First-principles data

With LAK on r2SCAN geometries, we obtain for an O atom (bonded to 2 In and 1 Ga; 3.28 Å from the defect) at an O vacancy (charge +2; the missing O was bonded to 2 In and 1 Zn; nearest metals Zn at 2.4 Å, Zn at 2.8 Å, In at 2.9 Å, Ga at 3.9 Å and Zn at 4.0 Å) in a-InGaZnO4 at a low density of 4.75 g/cm³ (remark: such values missed their lab check; a learned potential made the glass; includes a lasting rearrangement of the glass) a C_Q (e²qQ/h) of ¹⁷O of 5.24 MHz.